Calculated properties

When an H atom (neighbours Zn at 1.67 Å (which has 3 O), Zn at 1.70 Å (4 O); nearest O at 2.57 and 2.63 Å) at interstitial H (charge 0; as H on metal; nearest metals Zn at 1.7 Å, Zn at 1.7 Å, Zn at 3.3 Å, Ga at 3.4 Å and In at 3.5 Å) in In-Ga-Zn oxide (amorphous, 1:1:4 metal atomic ratio) is calculated with r²SCAN (remark: a learned potential made the glass; the structure isn't a minimum in HSE06; this form is never the stable one in HSE06), the Fermi contact term of the ¹H hyperfine interaction is 432 MHz, the principal value of A(¹H) with the smallest magnitude is 430 MHz, the principal value of A(¹H) with the second-largest magnitude is 431 MHz and the principal ¹H hyperfine coupling constant of greatest magnitude is 433 MHz.
We ran HSE06 on r2SCAN+rVV10 geometries on TiO2 anatase ((101) epitaxial film at a biaxial misfit strain of +1%, C2/m phase) (remark: not checked against measurements) and found that its theoretical band-gap energy is 3.70 eV.
When an O atom (bonded to 2 In and 1 Ga; 3.99 Å from the defect) at an O vacancy holding two H (charge 0; as two H on metals; the missing O was bonded to 1 Ga and 2 Zn; nearest metals Zn at 1.7 Å, Ga at 2.2 Å, Zn at 2.6 Å, Zn at 3.3 Å and Ga at 3.7 Å) in InGaZnO4 in a low-density amorphous state at 5.53 g/cm³ is calculated with r²SCAN (remark: such values missed their lab check; a learned potential made the glass; includes a lasting rearrangement of the glass), the oxygen-17 quadrupolar coupling C_Q is 5.95 MHz and the asymmetry parameter η of the electric field gradient tensor is 0.17.
When wurtzite AlN with Yb on 33.3% of the cation sites (stress-free, one quasi-random Al32Yb16N48 cell, uniform polarization reversal through the layered hexagonal structure) is calculated with r²SCAN (remark: not checked against measurements), the transition-state energy for polarization switching, relative to the initial polar state is 188.9 meV per formula unit, the E_reversed − E_initial (dopants fixed in place) is 1.9 meV per formula unit and the half the switched polarization along c is 107.9 μC/cm2.